First-principles data

Compound	Symmetry	Method	Result
CsCuBrF2	Cmcm	r²SCAN	minimum copper–fluorine bond distance d<sub>min</sub> 1.81 angstrom; minimum copper–bromine bond distance d<sub>min</sub> 2.82 angstrom; minimum cesium–fluorine bond distance d<sub>min</sub> 2.97 angstrom
SnPt<sub>2</sub>Sc<sub>2</sub>	C2/c, monoclinic	r²SCAN	Pt–Pt nearest-neighbor distance 2.60 angstrom; minimum platinum–tin bond distance d<sub>min</sub> 2.72 angstrom; minimum scandium–platinum bond distance d<sub>min</sub> 2.74 angstrom
SbP<sub>2</sub>O<sub>7</sub>	P2<sub>1</sub>/c, monoclinic	r²SCAN	minimum phosphorus–oxygen bond distance d<sub>min</sub> 1.47 angstrom; minimum antimony–oxygen bond distance d<sub>min</sub> 1.92 angstrom
CuOsF7	Imma	r²SCAN	minimum copper–fluorine bond distance d<sub>min</sub> 1.84 angstrom; minimum osmium–fluorine bond distance d<sub>min</sub> 1.86 angstrom
Sn<sub>2</sub>PtFeNb<sub>2</sub>	I-42d, tetragonal	r²SCAN	minimum niobium–iron bond distance d<sub>min</sub> 2.58 angstrom; minimum iron–tin bond distance d<sub>min</sub> 2.60 angstrom; minimum platinum–tin bond distance d<sub>min</sub> 2.68 angstrom
Zn<sub>5</sub>Ni<sub>6</sub>Ti	P2/m, monoclinic	r²SCAN	minimum nickel–zinc bond distance d<sub>min</sub> 2.48 angstrom; minimum titanium–nickel bond distance d<sub>min</sub> 2.50 angstrom
Zn<sub>6</sub>Ba<sub>2</sub>Si<sub>3</sub>	P-62m, hexagonal	r²SCAN	minimum zinc–silicon bond distance d<sub>min</sub> 2.49 angstrom; minimum barium–silicon bond distance d<sub>min</sub> 3.34 angstrom
GaMn<sub>3</sub>C<sub>2</sub>	P6<sub>3</sub>/mmc, hexagonal	r²SCAN	minimum manganese–carbon bond distance d<sub>min</sub> 1.93 angstrom; minimum manganese–gallium bond distance d<sub>min</sub> 2.68 angstrom
SnPbI<sub>4</sub>	C2/m, monoclinic	r²SCAN+rVV10	minimum tin–iodine bond distance d<sub>min</sub> 3.19 angstrom; minimum lead–iodine bond distance d<sub>min</sub> 3.23 angstrom
In<sub>3</sub>CuPt<sub>12</sub>	P4/mmm, tetragonal	r²SCAN	minimum platinum–copper bond distance d<sub>min</sub> 2.72 angstrom; Pt–Pt nearest-neighbor distance 2.72 angstrom; minimum platinum–indium bond distance d<sub>min</sub> 2.82 angstrom
Re<sub>2</sub>Sm	P6<sub>3</sub>/mmc, hexagonal	r²SCAN	Re–Re nearest-neighbor distance 2.67 angstrom; minimum samarium–rhenium bond distance d<sub>min</sub> 3.17 angstrom
Sn<sub>13</sub>Y<sub>5</sub>	Immm, orthorhombic	r²SCAN	Sn–Sn nearest-neighbor distance 2.89 angstrom; minimum yttrium–tin bond distance d<sub>min</sub> 3.11 angstrom